Computed values

r2SCAN, for the best-conducting or the mean polarisation run on RuTiO4 (Cmmm, #65) finished: photon energy at which transitions between bands give an ε2 of 1 for the best-conducting or the mean polarisation = 0.41 eV